First-principles data

At the r2SCAN level, Ti4WV3C4 (R3m) shows a volume of 12.1 Å³ per atom.
At the HSE06 level, Cu₂Si (R-3m) shows a bulk modulus of 120 GPa.
According to HSE06, Cs₂BaZn₂Se₄ (C2/m) has a computed band gap of 2.64 eV.
At the PBEsol+DMFT level, Sc2RuPt (P4/mmm) shows a computed band gap of 0.00 eV.
At the SevenNet-0 (machine-learned potential) level, In₆P₄SbAs (Cm) shows a volume of 28.4 Å³ per atom.
According to PET-MAD-S 1.6 (machine-learned potential), Pb₃Sb₂S₄Te₂ (R-3m) (remark: doubtful: it includes the strain energy of another functional's geometry) has an energy of formation of -0.47 eV per atom.
According to HSE06, Co4NiPtGa6 (I4/mmm) has a density of states within about 0.4 eV of the Fermi level of 0.214 states/eV per atom and a highest zone-centre vibration of the computed cell of 291.2 cm⁻¹.
At the r2SCAN level, K₂SnTaO₆ (Fm-3m) shows a density of states within about 0.2 eV of the Fermi level of 0.504 states/eV per atom.
According to MACE-MPA-0 (machine-learned potential), ordered In₀.₇₅Al₀.₂₅Sb (Pm) has an energy of formation of -0.13 eV per atom.
At the optB88-vdW level, W₂CuPt (Pmmm) shows a computed band gap of 0.00 eV.
According to r2SCAN, BNbO₄ (I-4) (remark: doubtful) has a hole mass (harmonic mean over directions) of 2.092 m_e.
According to optB86b-vdW, HfInSe (P4/nmm) has an energy of formation of -0.65 eV per atom.
At the r²SCAN+D3(BJ) level, Hf₃S₄Te₂ (C2/m) (remark: without LO-TO splitting) shows a top optical phonon of 324 cm⁻¹.
At the DSH level, SiSe₂ (I-42d) shows a computed smallest direct gap of 3.710 eV.
According to r2SCAN, Cs₂SeF₂Cl₄ (I4/mmm) (uniaxial ε_[110] = +2.25%, ε⊥ = 0) has an energy relative to the unstrained cell of 0.751 meV/atom and a uniaxial stress, positive in tension of 0.362 GPa.
According to optPBE-vdW, ZrSe5 (Cmcm) (-1.6% uniaxial strain along [001]) (remark: without LO-TO splitting) has a top optical phonon of 289 cm⁻¹.